tetragonal LaFeP (space group P4/nmm) / r2SCAN+rVV10 / formation energy per atom -0.89 eV/atom
Ag0.75Cu0.25AlS2 (space group I-42d), random-alloy phase / DFT (r2SCAN) / formation energy per atom -0.92 eV/atom